Calculated properties

HSE06 run on B19 PtTi in Pmma, no. 51 (remark: doubtful: it includes the strain energy of another functional's geometry) finished: ΔHf = -1.05 eV per atom
HSE06 run on Fe4GaSc in F-43m, no. 216 finished: N(E) within ~0.4 eV of EF = 0.373 states/eV per atom, spin polarization ratio near the Fermi energy = -15.79 %, maximum atom-resolved spin moment = 2.979 Bohr magnetons
LDA run on N2O6Zn in Pa-3, no. 205, neutral zinc vacancy (VZn), 36-atom simulation cell finished: net spin magnetization integrated over the cell = 2 Bohr magnetons, maximum atom-resolved spin moment = 0.134 Bohr magnetons
PBEsol run on Sr2MnS2F2 in P-4m2, neutral Sr vacancy, 28-atom cell (remark: doubtful) finished: net spin magnetization integrated over the cell = 0.112 Bohr magnetons, maximum atom-resolved spin moment = 3.299 Bohr magnetons
HSE06 run on Mn5Co6Si in Immm, neutral O interstitial, 24-atom cell, from the pure elements (remark: doubtful: it includes the strain energy of another functional's geometry) finished: E_f = 0.06 eV
PBEsol run on Zr2GaC in R-3m, (11-20) surface, 8.2 Å film finished: surface energy σ = 2.34 J/m²
HLE17 run on Ge2Si in P21, no. 4, (100) surface plane, hydrogen-terminated film, 11.7 Å thick finished: calculated direct gap Eg,dir = 1.435 eV
r2SCAN run on ordered GaAs0.375Sb0.625 in P1, no. 1 finished: N(E) within ~0.4 eV of EF = 0.036 states/eV per atom
PBEsol run on FeTa6V in I4/mmm, no. 139, (100) surface plane, 6.7 Å thick film finished: work function Φ = 4.75 eV
r²SCAN+D3(BJ) run on RuS in P4/nmm, no. 129, atomically thin sheet, 2L finished: average nearest-neighbor distance ⟨dNN⟩ = 2.288 angstrom, vertical height h between the lowest and highest atoms = 7.344 angstrom, average interlayer spacing = 4.877 angstrom
HSE06 run on In5N2P2Sb in I-4m2, (100) surface, 7.8 Å film (remark: doubtful: it includes the strain energy of another functional's geometry) finished: surface energy σ = 0.48 J/m²
HSEsol run on AuCaGa in C2/m, no. 12, (001) surface plane, 10.7 Å thick film finished: calculated electronic band gap = 0.00 eV
SCAN run on GeMgO3 ilmenite, (10-11) surface plane, 16.4 Å thick film finished: electron affinity = 3.05 eV
optB88-vdW run on rock-salt SeSn finished: ΔHf = -0.46 eV per atom [observed: SeSn (Pnma): formation enthalpy = -88.7 kJ/mol (298.15 K)]
HSE06 run on LaPtBi in P63mc, (11-20) surface, 7.1 Å film finished: VBM depth below vacuum = 3.80 eV
r2SCAN run on Ni7Si in Fm-3m, Ge substituting for Si, 1 in 4 finished: N(E) within ~0.4 eV of EF = 0.916 states/eV per atom, net spin magnetization integrated over the cell = 14.5 Bohr magnetons, maximum atom-resolved spin moment = 0.837 Bohr magnetons
r2SCAN run on Al2Co2IrRhTi2 in P-4m2, no. 115, hafnium at the titanium position (HfTi), 1/8 substitution finished: energy of substitution = 0.24 eV
r²SCAN+rVV10 run on MgRhZr in Pnma, no. 62, (001) surface plane, 12.2 Å thick film finished: N(E) within ~0.2 eV of EF = 0.673 states/eV per atom
r2SCAN run on ordered CdS0.25Se0.75 in P3m1, no. 156, gallium at the cadmium position (GaCd) (site 3 of 8), 1/24 substitution (remark: doubtful) finished: net spin magnetization integrated over the cell = 0.334 Bohr magnetons, maximum atom-resolved spin moment = 0.074 Bohr magnetons
r2SCAN run on SrPtZn, (10-10) film, about 12 Å thick (on the ordered crystal's own axes) finished: N(E) within ~0.2 eV of EF = 0.297 states/eV per atom
HSEsol run on ordered Ba0.5Ca0.5O in Pnma, no. 62, (010) surface plane, 7.3 Å thick film finished: electron affinity = 1.01 eV
HSE06+D3(BJ) run on WSnS4 in P-3m1, neutral Sn vacancy, 48-atom cell, from the pure elements (remark: doubtful: it includes the strain energy of another functional's geometry) finished: E_f = 4.96 eV
HSE06 run on Al8Ga2V in P-1, no. 2, (001) surface plane, 6.9 Å thick film (remark: doubtful: it includes the strain energy of another functional's geometry) finished: surface energy σ = 0.97 J/m²
r2SCAN run on moganite (O2Si) finished: lattice parameter along the a axis = 13.79 angstrom, unit cell dimension b = 4.867 angstrom, lattice constant c = 8.714 angstrom